## MnFe3Ni (11-20) surface (space group R3m, No. 160), 4.8 Å film
HSE12s results
electronic DOS in a window of about ±0.2 eV centered on the Fermi energy: 0.203 states/eV per atom
spin polarization near EF: 9.71 %
highest spin magnetic moment among all atomic sites: 4.185 Bohr magnetons

## α-WB
SG4 results
electronic DOS in a window of about ±0.2 eV centered on the Fermi energy: 0.308 states/eV per atom

## TaVW4 (space group P4/mmm, No. 123)
r2SCAN+SOC results
electronic DOS in a window of about ±0.2 eV centered on the Fermi energy: 0.448 states/eV per atom

## IrRh (space group Pmmn), (001) surface, 10.8 Å film
DFT-r2SCAN results
electronic DOS in a window of about ±0.2 eV centered on the Fermi energy: 1.241 states/eV per atom

## UCuBi2 (100) surface (space group P4/nmm, No. 129), 6.8 Å film
DFT-r2SCAN results
remark: not the ground state
electronic DOS in a window of about ±0.2 eV centered on the Fermi energy: 0.538 states/eV per atom
spin polarization near EF: 35.33 %
highest spin magnetic moment among all atomic sites: 2.664 Bohr magnetons

## BaPt2Sb2 (space group C2/m)
DFT-HSE06 results
electronic DOS in a window of about ±0.2 eV centered on the Fermi energy: 0.466 states/eV per atom

## Au2Ag7Ga2 (010) surface (space group C2/m, No. 12), 12.0 Å film
BEEF-vdW results
electronic DOS in a window of about ±0.2 eV centered on the Fermi energy: 0.336 states/eV per atom

## Pd2Ni6N (111) surface (space group Fm-3m, No. 225), 12.7 Å film
BLYP results
electronic DOS in a window of about ±0.2 eV centered on the Fermi energy: 1.373 states/eV per atom

## ordered Ba0.5Sr0.25Ca0.25 (space group F-43m, No. 216)
DFT-HSE06 results
electronic DOS in a window of about ±0.2 eV centered on the Fermi energy: 1.164 states/eV per atom

## SrRhBi (space group P21/m)
r2SCAN+SOC results
electronic DOS in a window of about ±0.2 eV centered on the Fermi energy: 0.514 states/eV per atom

## MnSi2 (001) surface (space group I4/mmm, No. 139), 11.0 Å film
HISS results
electronic DOS in a window of about ±0.2 eV centered on the Fermi energy: 0.175 states/eV per atom
spin polarization near EF: -23.27 %
highest spin magnetic moment among all atomic sites: 3.006 Bohr magnetons

## Ba2In3Bi2, (100) film, about 12 Å thick (on the ordered crystal's own axes)
WC results
electronic DOS in a window of about ±0.2 eV centered on the Fermi energy: 0.569 states/eV per atom

## SrIr2As2 (100) surface (space group I4/mmm, No. 139), 6.1 Å film
DFT (LDA) results
electronic DOS in a window of about ±0.2 eV centered on the Fermi energy: 0.545 states/eV per atom

## YIr2GaSi (space group P4/nmm, No. 129)
DFT-r2SCAN results
electronic DOS in a window of about ±0.2 eV centered on the Fermi energy: 0.542 states/eV per atom

## CoIn2, (101)-oriented film, about 8 Å thick, with Fe for the outermost Co
vdW-DF2 results
electronic DOS in a window of about ±0.2 eV centered on the Fermi energy: 0.807 states/eV per atom
spin polarization near EF: -29.49 %
highest spin magnetic moment among all atomic sites: 1.974 Bohr magnetons

## IrCu3Al6 (space group P3m1, No. 156)
DFT-HSE06 results
electronic DOS in a window of about ±0.2 eV centered on the Fermi energy: 0.143 states/eV per atom

## VPd3, (111)-oriented film, about 11 Å thick
DFT-HSE06 results
electronic DOS in a window of about ±0.2 eV centered on the Fermi energy: 0.379 states/eV per atom
spin polarization near EF: 4.09 %
highest spin magnetic moment among all atomic sites: 2.121 Bohr magnetons

## SrAuBi2, (100)-oriented film, about 7 Å thick (on the ordered crystal's own axes)
DFT-HSE06 results
remark: doubtful
electronic DOS in a window of about ±0.2 eV centered on the Fermi energy: 0.554 states/eV per atom

## Co2NiAl (100) surface (space group I-4m2, No. 119), 3.6 Å film
DFT-r2SCAN results
electronic DOS in a window of about ±0.2 eV centered on the Fermi energy: 0.739 states/eV per atom
spin polarization near EF: -33.42 %
highest spin magnetic moment among all atomic sites: 1.884 Bohr magnetons

## HfNbWC3 (space group P3m1), (11-20) surface, 6.3 Å film
DFT-HSE06 results
electronic DOS in a window of about ±0.2 eV centered on the Fermi energy: 0.376 states/eV per atom

## Nb3W3Mo2 (100) surface (space group Immm, No. 71), 9.0 Å film
DFT-HSE06 results
electronic DOS in a window of about ±0.2 eV centered on the Fermi energy: 0.511 states/eV per atom

## TaAu2Cu (110) surface (space group P4mm, No. 99), 8.1 Å film
MS-PBEl results
electronic DOS in a window of about ±0.2 eV centered on the Fermi energy: 0.700 states/eV per atom

## HfPdSi (010) surface (space group P21/m, No. 11), 5.8 Å film
rev-vdW-DF2 results
electronic DOS in a window of about ±0.2 eV centered on the Fermi energy: 0.566 states/eV per atom

## CeAgAs2 (100) surface (space group P4/nmm, No. 129), 4.0 Å film
PBEsol+SOC results
electronic DOS in a window of about ±0.2 eV centered on the Fermi energy: 1.780 states/eV per atom
highest spin magnetic moment among all atomic sites: 0.558 Bohr magnetons
largest magnitude of the atomic orbital moment μL: 0.669 Bohr magnetons